Ir2Ta9S6 [P-62m] was studied in DFT (r2SCAN), where its absorption of a small sphere in water (400 to 700 nm) equals 12 μm²/μm³ and its absorption of a small sphere in water (700 to 1350 nm) equals 4.5 μm²/μm³.

trigonal Rb₃TlMn₂Br₈ [P3̄m1] was studied in r²SCAN+U+rVV10 shifted to the HSE06 gap, where its refractive index at long wavelengths equals 1.76, its electronic permittivity equals 3.09, its refractive index at 589 nm equals 1.80, its birefringence at long wavelengths equals 0.059, its birefringence at 589 nm equals 0.064 and its Abbe number equals 23.

orthorhombic Y₃RhIr₂ZnIn₂ [Amm2] was studied in DFT (r2SCAN), where its states at the Fermi level equals 0.66 per eV per atom.

Within DFT (r2SCAN), orthorhombic CsLiY₂O₄ [Cmcm] is found to have a nearest neighbours (Li–O) of 1.95 Å, a nearest neighbours (Y–O) of 2.23 Å and a nearest neighbours (Cs–O) of 3.03 Å.

Within DFT (r2SCAN), triclinic Pt₄Cu₅Al [P1̄] is found to have a volume of 13.2 Å³ per atom.

Within r²SCAN shifted to the HSE06 gap, tetragonal KLi₂SrH₅ [P4/mmm] is found to have a refractive index at 589 nm (across c) of 1.82 and a refractive index at 589 nm (along c) of 1.79.

Within DFT (r2SCAN), YMgAu4Al2 [R-3m] is found to have a unscreened plasma energy of free electrons of 6.00 eV, a least unscreened plasma energy over polarisations of 5.09 eV, a lowest plasmon of 12.71 eV, a plasmonic quality −ε1/ε2 at 633 nm of 1.1, a sunlight absorbed by an opaque piece of 26 % and a daylight through a 10 nm film of 34 %.

LaY3Te6 [P21/m] was studied in r²SCAN+rVV10, where its field gradient Vzz (La) equals -2.47 ×10²¹ V/m², its field gradient's asymmetry (La) equals 0.83, its quadrupole coupling size (La) equals 12.3 MHz and its highest NQR line (La) equals 2.44 MHz.